Crystal; Symmetry; Theory; Result
SnTa3(PO4)6; R3; r²SCAN shifted to the HSE06 gap; "refractive index at 589 nm (across c) 1.65; refractive index at 589 nm (along c) 1.40"
monoclinic Na3PrHo2Se6; C2/m, no. 12; r²SCAN+rVV10 shifted to the HSE06 gap; "refractive index at 589 nm (perpendicular to the ab plane) 2.41; refractive index at 589 nm (along a) 2.60; refractive index at 589 nm (along b) 2.60"